Simulation summary

amorphous InGaZnO4 (cooled at 270 K/ps), O atom (neighbours Zn at 1.98 Å (which has 4 O), Zn at 2.11 Å (3 O), In at 2.13 Å (6 O), In at 2.16 Å (5 O); 2.82 Å from the defect) at an O vacancy (charge 0; the missing O was bonded to 2 In and 1 Zn; nearest metals Zn at 1.7 Å, In at 1.8 Å, In at 2.3 Å, Ga at 3.2 Å and Ga at 3.2 Å), 1 eV broadening, energy scale calibrated to ZnO's measured peak
functional: LAK with a full core hole on r2SCAN geometries
remark: such values missed their lab check; a learned potential made the glass
E_onset (O K-edge, σ = 0.25 Mb): 531.59 eV
normalized first moment of the O K-edge XAS spectrum over 528–548 eV: 538.22 eV
location of the 1st of 2 maxima in the O K-edge absorption cross-section: 533.7 eV
energy of the 2nd of 2 maxima in the oxygen K-edge X-ray absorption spectrum: 537.7 eV